Formula & Space group & Case & Theory & Remark & Height of N above the film's highest atom [Å] & Shortest distance from adsorbed N to Si [Å] \\
\hline
CoSi₂ & Fm-3m & free-standing 1.13 nm thick (110) film, 6 atomic layers, with 5 N atoms/nm² adsorbed in an ordered layer on the top face & r²SCAN & the adsorbed layer is unstable against desorbing as molecules & 0.85 & 1.66 \\